Calculated properties

Calculations on a Li<sub>Al</sub> center in gallium aluminum phosphide Ga<sub>3</sub>AlP<sub>4</sub> (space group P-43m) (chemically ordered alloy) with r2SCAN yield a minimum Li–Ga interatomic distance in charge state +4 of 2.45 Å, a Li displacement from the ideal lattice site, charge state +4 of 2.44 Å, a minimum Li–P interatomic distance in charge state -1 of 2.36 Å, a Li displacement from the ideal lattice site, charge state -1 of 0.02 Å, a minimum Li–P interatomic distance in charge state -2 of 2.35 Å and a Li displacement from the ideal lattice site, charge state -2 of 0.01 Å.